Calculated properties

Task: estimate the r²SCAN result for the (20-21) surface of LuRu3B2 (P6/mmm).
Answer: work function 4.18 eV

Q: What does the study of adsorption in HSE06+D4 (starting from r2SCAN's structures) give for a (102) slab of stannite-type CuZn2GaSe4 (remark: at this coverage)?
A: The adsorption energy of H by HSE06+D4 is 0.69 eV.

Q: What does r²SCAN give for a (31-2) slab of Sc4Se2S3 (C2/m, no. 12)?
A: The work function is 3.57 eV.

Task: estimate the r²SCAN result for the point defect O_i in yttrium indium nitride (Y3InN) (Pm-3m, no. 221).
Answer: binding energy of one added O atom 4.11 eV, volume that one added O atom takes up 6.7 Å³ and change of the cell's net moment with one O atom added 0.00 μB